First-principles data

Crystal	System	Theory	Remark	Result
N2H4/Ru(0001) precovered with dmbd at a density of 1.3 nm⁻²	1.59 nm² cell, dmbd: 2,3-dimethylbutadiene	RPBE//rev-vdW-DF2	the same calculation in rev-vdW-DF2 missed its lab check on clean surfaces	adsorption energy E_ads (negative = bound) -0.51 eV
Al(N(CH3)2)3 adsorbed on Al-terminated θ-CuAl2(001) precovered with 2.2 dmap per nm²	1.83 nm² cell, dmap: 1-dimethylamino-2-propoxide	r2SCAN+rVV10//rev-vdW-DF2	the same calculation in rev-vdW-DF2 missed its lab check on clean surfaces; the layer rearranges into a higher form than its reference, and a lower one may exist	adsorption energy E_ads (negative = bound) -1.52 eV; change in adsorption energy relative to the clean surface (positive = weaker binding) 1.40 eV
HCOOH on EtCp-precovered Ir(111) (1.9 EtCp/nm²)	surface cell area 1.61 nm²	optB88-vdW//rev-vdW-DF2	the same calculation in rev-vdW-DF2 missed its lab check on clean surfaces	adsorption energy E_ads (negative = bound) -0.71 eV
SiMe4 adsorbed on amorphous HfO2 with 6.7 F per nm²	non-dissociative adsorption, θ = 0.84 nm⁻²	RPBE-D3//r2SCAN+rVV10	not checked against measurements; one small patch, and a learned potential made the glass; the surface is metastable, as it has a lower form	adsorption energy (negative if bound) -0.65 eV
Si2H6 adsorbed on germanium (100)-(2×1) with one OH and one H on every dimer, the OH groups lined up on the same side of the row	non-dissociative adsorption, θ = 0.78 nm⁻²	RPBE-D3//r2SCAN+rVV10	not checked against measurements; at best metastable, as a reacted form is lower in r2SCAN+rVV10	adsorption energy (negative if bound) -0.35 eV
AlH(CH3)2 adsorbed on the Al/Ni-terminated (110) surface of NiAl precovered with 1.2 iPr-dad per nm²	1.64 nm² cell, iPr-dad: 1,4-diisopropyl-1,4-diazabutadiene	optB88-vdW//rev-vdW-DF2	the same calculation in rev-vdW-DF2 missed its lab check on clean surfaces	adsorption energy E_ads (negative = bound) -1.88 eV
NO/Rh(111) (methylcyclopentadienyl precoverage 1.9 nm⁻²)	surface cell area 1.57 nm²	RPBE//rev-vdW-DF2	the same calculation in rev-vdW-DF2 missed its lab check on clean surfaces	adsorption energy E_ads (negative = bound) -1.96 eV
HCHO* on O-precovered Mo(110), 10.7 O nm⁻²	surface cell area 1.12 nm²	optB88-vdW//rev-vdW-DF2	the same calculation in rev-vdW-DF2 missed its lab check on clean surfaces; the layer has a lower arrangement that the search missed	adsorption energy E_ads (negative = bound) -1.93 eV
TiI4 adsorbed on a silicon-terminated C54 TiSi2(111) surface already carrying 3.7 N(CH3)2 per square nanometer	surface cell area 1.36 nm²	r2SCAN+rVV10//rev-vdW-DF2	the same calculation in rev-vdW-DF2 missed its lab check on clean surfaces	adsorption energy E_ads (negative = bound) -0.92 eV
SiMe4 adsorbed on fluorinated anatase TiO2(101), with 5.2 terminal F and 5.2 bridging F per nm²	coverage 0.86 per nm², intact	ωB97M-V//r2SCAN+rVV10	not checked against measurements	adsorption energy (negative if bound) -0.36 eV
SiHCl3* on Si-terminated IrSi(011) (b < a < c) at a preadsorbed Cl coverage of 7.6 nm⁻²	surface cell area 1.57 nm²	optB88-vdW//rev-vdW-DF2	the same calculation in rev-vdW-DF2 missed its lab check on clean surfaces	adsorption energy E_ads (negative = bound) -0.45 eV; change in adsorption energy relative to the clean surface (positive = weaker binding) 0.09 eV
Co(CO)3(NO) on the Co/Si-terminated (110) surface of CoSi2	-	RPBE//rev-vdW-DF2	the same calculation in rev-vdW-DF2 missed its lab check; a bond is so stretched that an adsorbate may be little more than its pieces; a ligand is bound by another atom than usual	adsorption energy E_ads (negative = bound) -0.88 eV; formation energy (reference states: Co(s), CH4(g), H2O(g), NH3(g), H2(g)) 7.85 eV
CH3C(CH2)CH3 on Si-terminated tetragonal WSi2(112) in the presence of preadsorbed nitrogen (7.2 × 10¹⁴ atoms/cm²)	surface cell area 1.24 nm²	optB88-vdW//rev-vdW-DF2	the same calculation in rev-vdW-DF2 missed its lab check on clean surfaces; the surface itself rearranges	adsorption energy E_ads (negative = bound) -1.33 eV; change in adsorption energy relative to the clean surface (positive = weaker binding) -0.07 eV
CF2 on fluorinated α-Al2O3(1-102) (8.2 terminal and 8.2 bridging F per nm²)	non-dissociative adsorption, θ = 0.82 nm⁻²	ωB97M-V//r2SCAN+rVV10	not checked against measurements; the surface is metastable, as it has a lower form; a bond of the surface opens	adsorption energy (negative if bound) -1.47 eV
Si2Cl6* on Ni/Si-terminated NiSi(111) bearing 1.9 pre-adsorbed N,N′-dimethylacetamidinate (Me-amd) ligands per nm²	1.54 nm² cell, Me-amd: N,N'-dimethylacetamidinate	optB88-vdW//rev-vdW-DF2	the same calculation in rev-vdW-DF2 missed its lab check on clean surfaces; the search may have missed a lower arrangement of the layer	adsorption energy E_ads (negative = bound) -0.93 eV
RuCp2 adsorbed on GaN(10-10), with one OH on each top Ga and one H on each top N	non-dissociative adsorption, θ = 1.01 nm⁻²	r2SCAN+rVV10	not checked against measurements	adsorption energy (negative if bound) -0.63 eV
AlH(CH3)2/Al-terminated RuAl(100) with an F precoverage of 13.0 nm⁻²	surface cell area 1.07 nm²	RPBE//rev-vdW-DF2	the same calculation in rev-vdW-DF2 missed its lab check on clean surfaces; the surface itself rearranges	adsorption energy E_ads (negative = bound) -0.76 eV
adsorbed SiCl4 on the Ni-terminated δ-phase Ni2Si(100) slab (lattice parameters b < a < c) with a preadsorbed O coverage of 7.6 nm⁻²	surface cell area 1.05 nm²	optB88-vdW//rev-vdW-DF2	the same calculation in rev-vdW-DF2 missed its lab check on clean surfaces; the surface itself rearranges; the layer rearranges into a lower form than its reference; may include a further rebuilding of the surface	adsorption energy E_ads (negative = bound) -0.79 eV; change in adsorption energy relative to the clean surface (positive = weaker binding) 0.19 eV
CF adsorbed on Si(100)-(2×1), with one OH and one H on each dimer, and every OH on the same side of the row	coverage 0.85 per nm², intact	ωB97M-V//r2SCAN+rVV10	not checked against measurements; the surface is metastable, as it has a lower form; at best metastable, as a reacted form is lower in r2SCAN+rVV10	adsorption energy (negative if bound) 0.08 eV
CO adsorbate on the IrAl(110) slab with mixed Al–Ir termination and a pre-existing I adlayer of 4.9 atoms/nm²	surface cell area 1.02 nm²	rev-vdW-DF2	this method missed its lab check on clean surfaces	adsorption energy E_ads (negative = bound) -1.91 eV; change in adsorption energy relative to the clean surface (positive = weaker binding) 0.28 eV